At the DFT (r2SCAN) level, RbClO$_3$ (R3m) shows a maximum phonon frequency at Γ with the non-analytical term correction of 1021 cm^-1.
According to RPBE, chalcopyrite ZnGeP2 (I-42d) has a maximum phonon frequency at Γ with the non-analytical term correction of 372 cm^-1.
At the PBE+D3 level, anatase (TiO$_2$) shows a maximum phonon frequency at Γ with the non-analytical term correction of 837 cm^-1.
According to RPBE, rock-salt RbF has a maximum phonon frequency at Γ with the non-analytical term correction of 234 cm^-1 and an ω$_{LO}$(Γ) of 234 cm^-1. In the lab, it shows a zone-centre LO phonon of 286 cm⁻¹ (NaCl structure, 80 K, inelastic neutron scattering).
At the r2SCAN+D3 level, rock-salt NbC (Fm$\bar{3}$m) (remark: the same as without the splitting, since it is a metal in r²SCAN+D3) shows a maximum phonon frequency at Γ with the non-analytical term correction of 522 cm^-1.
According to DFT (PBEsol), Sn4As3 (R-3m) (remark: the same as without the splitting, since it is a metal in PBEsol) has a maximum phonon frequency at Γ with the non-analytical term correction of 165 cm^-1.
According to HSEsol, rock-salt SrO (Fm$\bar{3}$m) has a maximum phonon frequency at Γ with the non-analytical term correction of 484 cm^-1 and an ω$_{LO}$(Γ) of 484 cm^-1. In the lab, it shows a zone-centre LO phonon of 487 cm⁻¹ (cubic).
According to r2SCAN+D4, brucite MgO$_2$H$_2$ (P$\bar{3}$m1) has a maximum phonon frequency at Γ with the non-analytical term correction of 3857 cm^-1.
At the HSEsol level, ZnMn2O4 (I41/amd) shows a maximum phonon frequency at Γ with the non-analytical term correction of 755 cm^-1.
According to BLYP, CuAs2O4 (P42/mbc) (remark: it relaxed far from the starting structure) has a maximum phonon frequency at Γ with the non-analytical term correction of 720 cm^-1.
At the DFT (r2SCAN) level, Cs2SnI6 (Fm-3m) shows a maximum phonon frequency at Γ with the non-analytical term correction of 173 cm^-1.
According to OFR2, V$_2$GeC MAX phase (remark: the same as without the splitting, since it is a metal in OFR2) has a maximum phonon frequency at Γ with the non-analytical term correction of 666 cm^-1.
At the r2SCAN+rVV10 level, CaWO4 (I41/a) shows a maximum phonon frequency at Γ with the non-analytical term correction of 927 cm^-1.
According to PBEsol, harmonic, on the crystal relaxed again in that, YVO4 (I41/amd) has a maximum phonon frequency at Γ with the non-analytical term correction of 952 cm^-1.
According to r2SCANh, Nb$_2$CAs MAX phase (remark: the same as without the splitting, since it is a metal in r²SCANh) has a maximum phonon frequency at Γ with the non-analytical term correction of 609 cm^-1.
At the BLYP level, rutile ZnF$_2$ shows a maximum phonon frequency at Γ with the non-analytical term correction of 471 cm^-1.
According to RPBE, LiF has a maximum phonon frequency at Γ with the non-analytical term correction of 596 cm^-1 and an ω$_{LO}$(Γ) of 596 cm^-1. Experimentally, LiF (Fm-3m) has a zone-centre LO phonon of 659 cm⁻¹ (NaCl type).
At the r2SCAN, harmonic level, spinel Cr$_2$HgS$_4$ (remark: with Born charges and ε∞ in PBEsol+U) shows a maximum phonon frequency at Γ with the non-analytical term correction of 382 cm^-1.
At the revPBE level, tetragonal Na$_3$SbS$_4$ shows a maximum phonon frequency at Γ with the non-analytical term correction of 378 cm^-1.
At the PBE+D3 level, ZnTe shows a maximum phonon frequency at Γ with the non-analytical term correction of 205 cm^-1 and an ω$_{LO}$(Γ) of 205 cm^-1. As measured, it has a zone-centre LO phonon of 205 cm⁻¹ (zincblende, 300 K).
According to revPBE, tetragonal BiOCl (remark: it relaxed far from the starting structure) has a maximum phonon frequency at Γ with the non-analytical term correction of 503 cm^-1.
At the HSEsol level, HoPO4 (I41/amd) shows a maximum phonon frequency at Γ with the non-analytical term correction of 1222 cm^-1.
At the BLYP level, spinel Cr$_2$ZnS$_4$ shows a maximum phonon frequency at Γ with the non-analytical term correction of 353 cm^-1.
At the HSE06+D3 level, B1 PbTe shows a maximum phonon frequency at Γ with the non-analytical term correction of 125 cm^-1 and an ω$_{LO}$(Γ) of 125 cm^-1. Experimentally, it has a zone-centre LO phonon of 114 cm⁻¹ (unscreened LO frequency).
At the PBEsol, harmonic, on the crystal relaxed again in that level, α-KHF$_2$ shows a maximum phonon frequency at Γ with the non-analytical term correction of 1861 cm^-1.
According to hybrid DFT (HSE06), Be (P6$_3$/mmc) (remark: the same as without the splitting, since it has no polar mode) has a maximum phonon frequency at Γ with the non-analytical term correction of 710 cm^-1.
At the r2SCAN+D4 level, V2AlC MAX phase (P63/mmc) (remark: the same as without the splitting, since it is a metal in r²SCAN+D4) shows a maximum phonon frequency at Γ with the non-analytical term correction of 706 cm^-1.
According to optB86b-vdW, rock-salt EuTe (remark: the same as without the splitting, since it is a metal in optB86b-vdW) has a maximum phonon frequency at Γ with the non-analytical term correction of 120 cm^-1. In the lab, EuTe (phase not stated) shows a zone-centre LO phonon of 145 cm⁻¹ (1.8 K, resonant Raman scattering).
At the B3LYP level, hcp Mg (remark: the same as without the splitting, since it has no polar mode) shows a maximum phonon frequency at Γ with the non-analytical term correction of 244 cm^-1.
At the hybrid DFT (HSE06) level, WAg$_2$O$_4$ (Pnn2) shows a maximum phonon frequency at Γ with the non-analytical term correction of 927 cm^-1.
According to DFT-LDA, CdTe has a maximum phonon frequency at Γ with the non-analytical term correction of 167 cm^-1 and an ω$_{LO}$(Γ) of 167 cm^-1. In the lab, CdTe (F-43m) shows a zone-centre LO phonon of 168 cm⁻¹ (zincblende, 300 K, FIR reflectivity and Raman).
At the RPBE level, cubic Co$_3$O$_4$ shows a maximum phonon frequency at Γ with the non-analytical term correction of 604 cm^-1.